* TiW2 (space group I4/mmm): r2SCAN+SOC mean atomic volume 16 Å^3/atom
* Co2PdPtNi5 (space group Cm): HSE06 (remark: doubtful: the cell isn't fully relaxed) mean atomic volume 13 Å^3/atom